Compound; Space group; System; observed; Functional; Remark; Electron band mass [m₀]
Cd2GeO4; Pbam; -; Cd2GeO4 (amorphous): electron mass = 0.33 m_e; PBEsol; -; 0.14
CCl3F3Si; C2/m; under uniaxial strain of +2.4% in the [100] direction; -; rVV10; -; 1.95
LaCuOS; P4/nmm; with the lattice vectors of LaCuOSe; -; PBEsol; -; 0.66
n-butane (C4H10); -; under biaxial strain of -2.4% in the (001) plane; -; SCC-DFTB+LJ (tight binding); -; 1.17
indium gallium sulfide (InGaS3); P6_1; -; -; r2SCAN; -; 0.25
K4Pt2Te3Se; Cm; under biaxial strain of -0.8% in the (100) plane; -; PBEsol; doubtful; 0.39
barium bismuth iodide (Ba4BiI5); Immm; -; -; r2SCAN; -; 0.44
InGa5Al2P2As6; Fmm2; -4.5% biaxial strain in the (001) plane, other dimensions held; -; PBEsol; -; 0.35
lithium gallium nitride (Li3GaN2); Ia-3; under biaxial strain of -2% in the (110) plane; -; HSE06; -; 0.37
tetragonal perovskite SrHfO3; -; under uniaxial strain of +1.5% in the [110] direction; -; GLLB-SC; -; 0.68
rubidium titanium selenide (RbTiSe2); C2/c; -; -; PBEsol; doubtful: the gap is so narrow that the bands may be inverted; 1.77
C4H6N2S2Sn; Pmmn; -; -; r2SCAN+rVV10+SOC; -; 1.22
C6H3I3; P2_12_12_1; at 6 GPa; -; rVV10; doubtful: two programs disagree under rVV10; 1.03
MgCdGe2As4; C2; C2 order; -; r2SCAN; -; 0.06
iridium gold sulfide (IrAuS4); P2/m; -; -; PBEsol; -; 0.40
Ge6SnSe8; R-3; shear strain of +1.2% between the [1-100] and [0001] directions; -; r2SCAN+rVV10; -; 0.68